Calculated properties

compound & symmetry & system & functional & remark & ionization energy [eV] \\
\hline
BaZrP$_{2}$(11$\bar{2}$0) & R$\bar{3}$m & slab thickness = 7.8 Å & HSE12s & doubtful: this k-mesh is coarse for a metal & 3.62 \\
Cd2In2O5 & R3m & (11-20) surface, 3.5 Å film & PBEsol & - & 5.93 \\
HgSbP(11$\bar{2}$0) & P3m1 & slab thickness = 9.6 Å & EV93 & - & 3.69 \\
CaInBr$_{3}$ & - & thin (010)-oriented layer, thickness of about 14 Å, with substitution of the outermost In by Ag & LDA & - & 6.33 \\